compound; symmetry; system; theory; surface energy γ [J/m²]
Na6MgCl8; Fm-3m; (110) surface; r²SCAN; 0.32
Sr2Ag5Cd5(021) slab; Pmmm; -; r²SCAN; 0.76
Ta2Fe3Ge(01-15) slab; R-3m; -; r²SCAN; 2.61
ZrCoSi(112) slab; Pnma; -; r²SCAN; 2.20